Computed values

DFT-r2SCAN gives interstitial Cu at the (10-11) twin boundary in WC-type TaN (most stable site, one solute atom per 0.90 nm²) a shortest Cu-N distance from the solute of 1.92 Å, a shortest Cu-Ta distance from the solute of 2.34 Å, a Bader charge of the Cu solute of -0.41 e, a Hirshfeld magnetic moment of the Cu solute of 0.00 μB and a Voronoi volume of the Cu solute of 9.7 Å³.